Simulation summary

Calculations on the gas-phase reaction AlH2(NEtMe) → AlH2(NHMe) + C2H4 with transition-state theory on CCSD(T)//PBE0-D3(BJ) (remark: not checked against measurements) yield a log10(k∞/s⁻¹) at 200 °C of -21.3, a log10(k∞/s⁻¹) at 300 °C of -15.2 and a log10(k∞/s⁻¹) at 400 °C of -10.9.
Calculations on N on O's site in amorphous In-Ga-Zn oxide (In:Ga:Zn = 2:3:1) (at an O site originally bonded to Ga at 1.98 Å, In at 2.14 Å, In at 2.20 Å, In at 2.28 Å, Fermi level at the conduction band minimum, against ½N2 and ½O2) with HISS (remark: a learned potential made the glass; not checked against measurements, and a related check on crystals missed; one site in one model) yield an E_f (q = +1) of 5.81 eV and an E_f (q = -1) of 3.41 eV.
Calculations on O interstitial in amorphous In-Zn-O (In:Zn = 1:3) (at a site where it rests at charge 0 as a peroxide ion, with O bonded to Zn at 1.94 Å, In at 2.17 Å, and O bonded to Zn at 1.98 Å, In at 2.24 Å, In at 2.63 Å, Fermi level at the conduction band minimum, against ½O2) with r²SCAN (remark: a learned potential made the glass; not checked against measurements, and a related check on crystals missed; a single hole may be bound too weakly; one site in one model) yield an E_f (q = -1) of 0.56 eV.
With r²SCAN, we obtain for an O atom (bonded to 3 In at 2.12 to 2.23 Å) in non-crystalline InGaZnO4 formed by cooling at 3 kelvin per picosecond (defect-free, quenched sample 2) (remark: such values missed their lab check; a learned potential made the glass) a ¹⁷O quadrupolar coupling constant C_Q of 4.50 MHz and an asymmetry parameter of the nuclear quadrupole interaction of 0.65.
Calculations on a P dopant on an O site in alpha-Al2O3 (charge +1, atom: Al with 5 O at 1.74 to 2.28 Å and 1 P at 2.20 Å, 2.2 Å from the defect) with HSE06 ΔSCF on r²SCAN geometries (remark: such values missed their lab check, which had only other elements) yield an Al 2p XPS chemical shift relative to the defect-free host of 0.17 eV.
Calculations on CH3C(CH2)(CH3)N(ads) → CH3C(CH2)CH3(ads) + N(ads) on the W(110) surface with harmonic transition-state theory on rev-vdW-DF2 (remark: this method missed its lab check on barriers) yield a log10 of the forward rate constant in s⁻¹ at 200 °C of 6.4, a log10 of the forward rate constant in s⁻¹ at 300 °C of 7.6, a log10 of the forward rate constant in s⁻¹ at 400 °C of 8.5 and a log10 kb (s⁻¹ per site, unit coverages) at 300 °C of 2.4.
With r²SCAN+rVV10, we obtain for wurtzite ZnO with Na on 8.33% of the cation sites and Al on 8.33% of the cation sites (stress-free, one quasi-random Zn40Na4Al4O48 cell) an effective coordination of Zn atoms of 3.9, an average length of bonds to Zn of 1.961 Å, an effective coordination of Na atoms of 4.0, an average length of bonds to Na of 2.185 Å, an effective coordination of Al atoms of 4.0 and an average length of bonds to Al of 1.795 Å.
With r²SCAN+rVV10//rev-vdW-DF2, we obtain for CHOH on Al-terminated γ-TiAl(110) (remark: the same calculation in rev-vdW-DF2 missed its lab check; some starts fell apart, so it may be short-lived; the slab's lower magnetic state isn't used) a formation energy relative to CH4(g), H2O(g) and H2(g) of 1.65 eV.
Calculations on Hf0.5Zr0.5O2 in the tetragonal P42/nmc phase with 6.25% tin substitution on the cation sublattice (clamped to the polar phase's (001) plane at -2% biaxial strain, in its own lowest orientation, one quasi-random Hf15Zr15Sn2O64 cell) with r²SCAN+rVV10 (remark: the tetragonal cell is distorted, and is tetragonal only on average) yield a calculated density of 8.263 g/cm³ and an effective polar phonon wavenumber of 193 1/cm.
With r²SCAN, we obtain for the (100) surface of RhAl (Pm-3m) (17.9 Å slab, relaxed in the 1×1 cell, cut between atomic planes 1.49 Å apart, with Al outermost on one side and Rh on the other, on the side cut with Rh outermost, for the outermost Rh atom) (remark: r2SCAN probably overstates the clean faces' magnetism) an outward relaxation relative to the bulk-terminated position of -0.15 Å, a displacement parallel to the surface from the ideal bulk site of 0.00 Å, a Bader effective charge Q of -1.32 e, a shortest Rh-Al interatomic distance of 2.455 Å and a local magnetic moment of 0.01 μB.
Calculations on zinc blende GaN with As on 8.33% of the anion sites (stress-free, Ga48N44As4 cell) with r²SCAN+rVV10 (remark: not checked against measurements) yield a cell length a of 4.581 Å.
With PBEsol, we obtain for a native Ru interstitial in Ru2Si (Pnma) (remark: the same calculation in r2SCAN missed its lab check on diffusion in compounds; its lowest form is Ru on Si's site plus Si interstitial; a lower path may exist) an a-axis diffusion barrier of 1.43 eV, a total activation enthalpy of diffusion along [100], ΔHf + ΔHm, at stoichiometry and 300 °C of 5.07 eV, an Em (∥ a) from the lowest metastable minimum on the path of 0.61 eV and an activated-state energy for defect transport in the a direction, measured from the unreconstructed structure of 0.52 eV.